Calculated properties

hybrid DFT (HSE06) gives the BaAg2Zn2 (100) surface (I4/mmm, #139) (7.1 Å thick) (remark: doubtful) a density of states within about 0.2 eV of the Fermi level of 0.355 states/eV per atom. DFT-LDA predicts that a sheet of VSn2Se6 (R-3) (2 layers) (remark: not the ground state; doubtful) has a density of states within about 0.2 eV of the Fermi level of 0.298 states/eV per atom. DFT (PBEsol) predicts that the Sc2CoSi2 (010) surface (C2/m, #12) (3.9 Å thick) has a density of states within about 0.2 eV of the Fermi level of 1.012 states/eV per atom. vdW-DF-cx predicts that a (110) film of MoIr (about 10 Å thick ({100} on the underlying cubic axes), with Cu for the outermost Ir) has a density of states within about 0.2 eV of the Fermi level of 0.959 states/eV per atom. DFT (PBEsol) predicts that the La3Pd2Au3 (010) surface (Cmcm, #63) (10.5 Å thick) has a density of states within about 0.2 eV of the Fermi level of 0.643 states/eV per atom. rSCAN predicts that the hcp Hf (0001) surface (7.5 Å thick) has a density of states within about 0.2 eV of the Fermi level of 1.719 states/eV per atom. DFT-LDA gives MnFe2Ni2 (R-3m) a density of states within about 0.2 eV of the Fermi level of 1.406 states/eV per atom, a spin polarisation near the Fermi level of -1.93 % and a largest spin moment on one atom of 2.532 μB. DFT (r2SCAN) gives the Ti7Mn2 (001) surface (C2/m, #12) (17.9 Å thick) a density of states within about 0.2 eV of the Fermi level of 1.093 states/eV per atom.